Calculated properties

1. interstitial Ru atom in amorphous hydrogenated silicon carbonitride, a-SiCN:H, containing 21 at.% H, charge +2, Fermi level at mid-gap, mean over cells' lowest sites: HSE06 on r2SCAN geometries (remark: not checked against measurements; the glass is a bond-switching model; charge or spin leaves the guest in some cells; the guest binds to a flaw of the glass in some cells; the glass settled further in some cells; this method may prefer other sites) solution energy (against a free Ru atom) -2.49 eV
2. titanium monosilicide (TiSi) (Pnma, orthorhombic), point defect N$_{i}$, most stable site, N next to 4 Ti and 2 Si, N taken from NH3 with release of H2: RPBE on rescaled r2SCAN geometries (remark: not checked against measurements) solution energy (without zero-point energy) 1.72 eV, solution energy (with zero-point energy from r2SCAN) 1.30 eV
3. Al interstitial in a-Ti$_{38}$B$_{25}$N$_{37}$, relaxed from the largest voids, mean over sites: DFT-r2SCAN (remark: not checked against measurements; a learned potential made the glass) solution energy (against bulk Al) 0.01 eV
4. titanium disilicide (TiSi$_2$) (Fddd, orthorhombic), H bound to the Si vacancy, H next to 1 Si and 2 Ti, including the vacancy's formation, H taken from H2 gas, removed Si referred to the pure element: r2SCAN+rVV10 on rescaled r2SCAN geometries (remark: not checked against measurements) solution energy (without zero-point energy) 2.33 eV, solution energy (with zero-point energy from r2SCAN) 2.36 eV
5. platinum (Pt) (Fm$\bar{3}$m, cubic), point defect B$_{i}$, most stable site, B next to 6 Pt, B taken from B2H6 with release of H2: r2SCAN+rVV10 on rescaled r2SCAN geometries (remark: the same calculation in r2SCAN missed its lab check on heats of solution; run without spin, though r2SCAN would give the crystal moments) solution energy (without zero-point energy) -0.24 eV, solution energy (with zero-point energy from r2SCAN) -0.57 eV
6. tantalum (Ta) (Im$\bar{3}$m, cubic), point defect Si$_{Ta}$: optB86b-vdW on r2SCAN geometries (remark: not checked against measurements) solution energy (against bulk Si) -0.38 eV
7. tantalum carbide (TaC) (Fm$\bar{3}$m, cubic), N bound to the C vacancy, N next to 6 Ta, including the vacancy's formation, N taken from N2 gas, removed C referred to the pure element: PBEsol on rescaled r2SCAN geometries (remark: not checked against measurements) solution energy (without zero-point energy) -0.92 eV, solution energy (with zero-point energy from r2SCAN) -0.92 eV
8. amorphous SiO$_2$ (low density), one N2 molecule, at one cell's lowest site, centred 3.28 Å from the nearest atom of the undisturbed glass, closest contact N to O 3.17 Å: r2SCAN on r2SCAN+rVV10 geometries (remark: not checked against measurements; the glass is a bond-switching model) solution energy (from the free gas, negative if bound) -0.08 eV